Computed values

PtCoSi₄ (R3̄m) was studied in RPBE, where its density of states within about 0.2 eV of the Fermi level equals 0.187 states/eV per atom. CsCl-type YAu was studied in DFT-PBE, where its density of states within about 0.2 eV of the Fermi level equals 0.604 states/eV per atom, its mean Fermi velocity equals 6.057 10⁵ m/s, its Drude plasma energy (mean over directions) equals 5.217 eV and its resistivity times mean free path, ρλ (mean over directions) equals 12.44 10⁻¹⁶ Ω m². InBSF₄ (F4̄3m) was studied in DFT-r2SCAN (remark: doubtful), where its density of states within about 0.2 eV of the Fermi level equals 0.051 states/eV per atom. Ru₃Al (Fm3̄m) (on the lattice of Cu3Al) was studied in DFT-PBE, where its density of states within about 0.2 eV of the Fermi level equals 0.980 states/eV per atom and its mean Fermi velocity equals 2.115 10⁵ m/s. HfPdSe4 (P2/m) was studied in rev-vdW-DF2, where its density of states within about 0.2 eV of the Fermi level equals 0.263 states/eV per atom. Within PW91, Zn2AsF (R3m) is found to have a density of states within about 0.2 eV of the Fermi level of 0.041 states/eV per atom. ZrAs (Fm-3m) was studied in DFT-r2SCAN, where its density of states within about 0.2 eV of the Fermi level equals 0.495 states/eV per atom and its mean Fermi velocity equals 7.484 10⁵ m/s. ordered Zr₀.₅Ti₀.₅N (P4/mmm) (+2.25% biaxial strain in the (100) plane, other dimensions held) was studied in DFT-PBE, where its density of states within about 0.2 eV of the Fermi level equals 0.458 states/eV per atom, its mean Fermi velocity equals 6.737 10⁵ m/s, its energy relative to the unstrained cell equals 19.81 meV/atom and its mean in-plane stress, positive in tension equals 12.44 GPa. Within DFT-PBEsol, MnFeSb (P6̄2m) is found to have a density of states within about 0.2 eV of the Fermi level of 0.657 states/eV per atom, a spin polarisation near the Fermi level of -42.97 % and a largest spin moment on one atom of 3.057 μB. Pb₂RuSnO₆ (P4/mmm) was studied in DFT-PBEsol, where its density of states within about 0.2 eV of the Fermi level equals 0.371 states/eV per atom, its spin polarisation near the Fermi level equals 5.32 % and its largest spin moment on one atom equals 0.892 μB. fcc molybdenum was studied in PBE+SOC, where its density of states within about 0.2 eV of the Fermi level equals 1.321 states/eV per atom and its mean Fermi velocity equals 5.159 10⁵ m/s. Within DFT-PBE, HfZrCN (R3m) (-2% biaxial strain in the (0001) plane) (remark: doubtful: the k-mesh, or the interpolation on it, may be too coarse) is found to have a density of states within about 0.2 eV of the Fermi level of 0.246 states/eV per atom and a mean Fermi velocity of 8.300 10⁵ m/s. Within DFT-PBEsol, LaRuSi (P4/nmm) (-4.5% biaxial strain in the (001) plane) is found to have a density of states within about 0.2 eV of the Fermi level of 0.863 states/eV per atom, an energy relative to the unstrained cell of 59.76 meV/atom and a mean in-plane stress, positive in tension of -8.782 GPa. Within DFT-PBEsol, Ni₃Mn (Pm3̄m) (on the lattice of Be3Mn) is found to have a density of states within about 0.2 eV of the Fermi level of 0.976 states/eV per atom, a mean Fermi velocity of 2.531 10⁵ m/s, a spin polarisation near the Fermi level of 45.35 % and a largest spin moment on one atom of 2.342 μB. Experimentally, unstrained Ni3Mn (Cu3Au type, ordered, Pm-3m) has an ordered moment of 3.18 μB (for Mn, 298 K, neutron diffraction). Within DFT-r2SCAN, Mg₂SnCdSe₄ (P4/mmm) is found to have a density of states within about 0.2 eV of the Fermi level of 0.073 states/eV per atom. AgCuAl (Imm2) (+1% uniaxial strain along [001]) was studied in DFT-r2SCAN, where its density of states within about 0.2 eV of the Fermi level equals 0.218 states/eV per atom and its mean Fermi velocity equals 11.48 10⁵ m/s. PtNiSi₂ (P4mm) was studied in DFT (LDA), where its density of states within about 0.2 eV of the Fermi level equals 0.248 states/eV per atom and its mean Fermi velocity equals 5.793 10⁵ m/s. Within DFT-PBEsol, TiPt₂Pd (P4mm) (remark: doubtful) is found to have a density of states within about 0.2 eV of the Fermi level of 1.093 states/eV per atom. AgNi (P4/mmm) (-2.4% uniaxial strain along [001]) was studied in DFT-r2SCAN, where its density of states within about 0.2 eV of the Fermi level equals 1.068 states/eV per atom, its mean Fermi velocity equals 3.347 10⁵ m/s, its spin polarisation near the Fermi level equals -68.09 % and its largest spin moment on one atom equals 0.411 μB. Within DFT (LDA), Mn₃ZnTe₄ (P4̄3m) is found to have a density of states within about 0.2 eV of the Fermi level of 0.896 states/eV per atom, a spin polarisation near the Fermi level of -60.05 % and a largest spin moment on one atom of 4.007 μB. Zr₆CN₃ (R3) (+0.75% uniaxial strain along [0001]) was studied in DFT (LDA), where its density of states within about 0.2 eV of the Fermi level equals 0.593 states/eV per atom, its energy relative to the unstrained cell equals 0.762 meV/atom and its uniaxial stress, positive in tension equals 2.328 GPa. Ni2In3 (P-3m1) was studied in DFT-PBEsol, where its density of states within about 0.2 eV of the Fermi level equals 0.339 states/eV per atom. Within PW91, TaCoNiSi₂ (I4̄m2) is found to have a density of states within about 0.2 eV of the Fermi level of 0.638 states/eV per atom. BiTaC₂ (P3m1) was studied in optB88-vdW, where its density of states within about 0.2 eV of the Fermi level equals 0.352 states/eV per atom.